Simulation summary

PdNbTiHf [P4mm, tetragonal], (110) slab, 9.2-Å-thick slab by r²SCAN+D3(BJ)-ATM -> density of states within about 0.2 eV of the Fermi level 1.206 states/eV per atom
PtPdCaGe2 [I-4m2, tetragonal], (100) slab, 4.3-Å-thick slab by r²SCAN+SOC -> density of states within about 0.2 eV of the Fermi level 0.614 states/eV per atom
alpha-Bi, substitutional K atom (K_Bi), site fraction 1/32 by r²SCAN -> lattice constant a 4.499 Å, lattice constant c 12.68 Å, mean distance from the doped site to its 6 nearest neighbours 3.494 Å, change in volume per atom 0.711 %
LaCaS2 [P4/mmm, tetragonal] by r²SCAN+SOC -> formation energy -2.42 eV per atom
SnGaBaH [P3m1, trigonal], (11-20) slab, 6.8-Å-thick slab by GGA-PBEsol (remark: doubtful: the cells may differ in a second way, such as a distortion that only some of them made, so their differences needn't come from the stated change) -> surface energy 0.76 J/m²
Mn3GeC [R-3m, rhombohedral], Sb incorporated on the Ge sublattice (Sb_Ge), site fraction 1/7 by r²SCAN -> substitution energy 0.37 eV
In3PAs2 [P21, monoclinic], neutral As vacancy (V_As) (site 1 of 2), supercell size: 24 atoms, reference: pure elements by r²SCAN+D3(BJ)-ATM -> formation energy 2.84 eV
Sr2CuO3 [Immm], Al substituting for Cu, 1 in 5 by PET-MAD-S 1.6 (machine-learned potential) -> substitution energy -3.72 eV
La3GeS2 [P-3m1], (11-20) surface, 8.5 Å film by r²SCAN -> density of states within about 0.2 eV of the Fermi level 0.467 states/eV per atom
AgHgPS4 [Pc], neutral P-on-Hg antisite, 28-atom cell by GGA-PBEsol -> net spin moment of the cell 1 μB, largest spin moment on one atom 0.231 μB
RuMn5Nb6 [Immm, orthorhombic], neutral Nb vacancy (V_Nb) (next to 7 Mn, 6 Nb and 1 Ru), supercell size: 24 atoms, reference: pure elements by r²SCAN -> formation energy 3.69 eV
Ti3WO8 [Pmm2, orthorhombic] by r²SCAN -> lattice constant a 3.886 Å, lattice constant b 6.128 Å, lattice constant c 8.721 Å
HfZnO3 [R-3, rhombohedral] by rMS-RPBEl -> electron effective mass 0.41 electron masses
Mo2Si3C5 [Cm, monoclinic], neutral Si antisite on the Mo site (Si_Mo), supercell size: 30 atoms by HSE06 -> density of states within about 0.4 eV of the Fermi level 0.121 states/eV per atom
In3Pd2Y3 [P31m, trigonal], neutral Y vacancy (V_Y), supercell size: 24 atoms, reference: pure elements by PET-MAD-S 1.6 (machine-learned potential) -> formation energy 3.26 eV
antifluorite Mg2Ge [Fm-3m], Hf substituting for Mg, 1 in 16 by LDA+SOC (remark: doubtful) -> net spin moment of the cell 0.224 μB, largest spin moment on one atom 0.037 μB
Ag4Sc [I4/m, tetragonal], (110) slab, 4.6-Å-thick slab by HSE06 -> calculated band gap 0.00 eV
ordered K0.5Na0.5GeAs [P3m1, trigonal], (11-20) slab, 3.8-Å-thick slab by HSE03 -> calculated smallest direct gap 1.392 eV
RbLiBr2 [Immm], (100) surface, 4.3 Å film by r²SCAN -> surface energy 0.18 J/m²
Cu2Ba2O3 [C2/m, monoclinic] by r²SCAN+D4 -> calculated band gap 2.19 eV
CuBaO2 [P3121, trigonal] by MACE-MPA-0 (machine-learned potential) -> volume 16.8 Å³ per atom
CrW3Ta2N6 [C2/m, monoclinic] by MS-B86bl (remark: doubtful: it includes the strain energy of another functional's geometry) -> formation energy -0.31 eV per atom
AcLi2BS4 [I-42m, tetragonal] by GGA-PBEsol -> bulk modulus 68 GPa
HgGeSe [P21/m, monoclinic], (010) slab, 9.9-Å-thick slab by HSE06 -> calculated smallest direct gap 0.992 eV